First-principles data

amorphous InGaZnO4 (a-InGaZnO4), In atom (bonded to 5 O; 2.63 Å from the defect) at an O vacancy holding two H (charge 0; as one H on metal and a hydroxyl; the missing O was bonded to 3 In; nearest metals In at 2.0 Å, In at 2.1 Å, In at 2.3 Å, Zn at 3.0 Å and Zn at 3.2 Å) by r2SCAN (remark: such values missed their lab check, which had only other elements; a learned potential made the glass; it may ionize in a larger cell; includes a lasting rearrangement of the glass; the sign means little, as η is near 1) -> C_Q (e²qQ/h) of ¹¹⁵In -221 MHz, asymmetry η_Q of the quadrupole coupling tensor 1